Computed values

Formula, Space group, System, Theory, Result
hcp Fe, -, shear strain of +0.75% between the [0001] and [1-100] directions, MEAM (force field), energy relative to the unstrained cell 0.092 meV/atom; shear stress 0.332 GPa
rhombohedral KBe2BO3F2, "R32, no. 155", -0.75% (10-10) biaxial strain, PBEsol, "energy relative to the unstrained cell 0.548 meV/atom; mean in-plane stress, positive in tension -0.980 GPa"
orthorhombic tridymite (SiO2), "C2221, no. 20", -0.8% uniaxial deformation along [100], SCAN+rVV10, "energy relative to the unstrained cell 0.367 meV/atom; uniaxial stress, positive in tension -0.594 GPa"
Cu2InGaTe4, I-42m, +0.5% biaxial strain in the (001) plane, PBEsol, "energy relative to the unstrained cell 0.262 meV/atom; mean in-plane stress, positive in tension 0.300 GPa"
monoclinic ordered W0.75Mo0.25SO, "Pm, no. 6", "uniaxially strained by -3% along [100], zero transverse strain", rVV10, "energy relative to the unstrained cell 14.56 meV/atom; uniaxial stress, positive in tension -10.63 GPa"
tetragonal ordered CsO4I0.5Br0.5, "I-4m2, no. 119", +1% (001) biaxial strain, r2SCAN, "energy relative to the unstrained cell 0.396 meV/atom; mean in-plane stress, positive in tension 0.295 GPa"
rock-salt BaO, Fm-3m, +0.8% uniaxial strain along [001], rigid-ion Morse (force field), "energy relative to the unstrained cell 0.539 meV/atom; uniaxial stress, positive in tension 1.021 GPa"
monoclinic SrPdO3, "C2/m, no. 12", -1% (010) biaxial strain, LDA, "energy relative to the unstrained cell 1.988 meV/atom; mean in-plane stress, positive in tension -2.590 GPa"
trigonal ordered GaP0.5As0.5, "P3m1, no. 156", shear strain of +2.25% between the [11-20] and [1-100] directions, MACE-MPA-0+D3(BJ) (machine-learned potential), energy relative to the unstrained cell 1.230 meV/atom; shear stress 0.807 GPa
antiperovskite Sr3PbO, Pm-3m, +2% biaxial strain in the (110) plane, r2SCAN+rVV10, "energy relative to the unstrained cell 7.399 meV/atom; mean in-plane stress, positive in tension 2.123 GPa"
cubic TaRuAs, "F-43m, no. 216", -1.5% (111) biaxial strain, r2SCAN, "energy relative to the unstrained cell 8.388 meV/atom; mean in-plane stress, positive in tension -5.090 GPa"
delafossite PtCoO2, -, +1.5% (10-10) biaxial strain, PET-OMat-S (machine-learned potential), "energy relative to the unstrained cell 6.783 meV/atom; mean in-plane stress, positive in tension 6.787 GPa"
orthorhombic Li4CuNBrCl, "Imm2, no. 44", "ε_biax = +1% in the (010) plane, all other strains zero", PBEsol, "energy relative to the unstrained cell 1.279 meV/atom; mean in-plane stress, positive in tension 1.244 GPa"
CdZn4Se4Te, R3m, +0.8% biaxial strain in the (11-20) plane, Stillinger-Weber (force field), "energy relative to the unstrained cell 1.118 meV/atom; mean in-plane stress, positive in tension 0.900 GPa"
monoclinic PbGe2Te3, "Cm, no. 8", "ε_biax = +2% in the (001) plane, all other strains zero", r2SCAN, "energy relative to the unstrained cell 4.955 meV/atom; mean in-plane stress, positive in tension 1.230 GPa"
L12 TiPd3, "Pm-3m, no. 221", "uniaxially strained by +3% along [111], zero transverse strain", OFR2, "energy relative to the unstrained cell 13.51 meV/atom; uniaxial stress, positive in tension 9.785 GPa"
Ga2AlAsSb2, P3m1, +0.75% uniaxial strain along [0001], HSE06, "energy relative to the unstrained cell 0.531 meV/atom; uniaxial stress, positive in tension 0.831 GPa"
GaBNAs, P-6m2, +1% biaxial strain in the (0001) plane, rev-vdW-DF2, "energy relative to the unstrained cell 4.508 meV/atom; mean in-plane stress, positive in tension 4.708 GPa"
trigonal TiSi2C3, "P3m1, no. 156", -2% uniaxial deformation along [0001], PET-OMat-S (machine-learned potential), "energy relative to the unstrained cell 5.435 meV/atom; uniaxial stress, positive in tension -7.524 GPa"
Al4P3As, P-4m2, -0.8% uniaxial strain along [100], PET-OMat-S (machine-learned potential), "energy relative to the unstrained cell 0.540 meV/atom; uniaxial stress, positive in tension -0.990 GPa"
orthorhombic ordered LiTa0.5Nb0.5O3, "Amm2, no. 38", +0.5% (001) biaxial strain, revTPSS, "energy relative to the unstrained cell 0.250 meV/atom; mean in-plane stress, positive in tension 0.680 GPa"
rhombohedral LiSc2TaO6, "R3, no. 146", +2.25% (0001) biaxial strain, WC, "energy relative to the unstrained cell 11.01 meV/atom; mean in-plane stress, positive in tension 6.789 GPa"
cubic ordered Mg0.75Zn0.25O, "Pm-3m, no. 221", -1% (001) biaxial strain, rigid-ion Morse (force field), "energy relative to the unstrained cell 2.025 meV/atom; mean in-plane stress, positive in tension -3.538 GPa"
Ag2SnPbBr6, Cm, +2% biaxial strain in the (001) plane, SevenNet-0 (machine-learned potential), "energy relative to the unstrained cell 2.154 meV/atom; mean in-plane stress, positive in tension 0.216 GPa"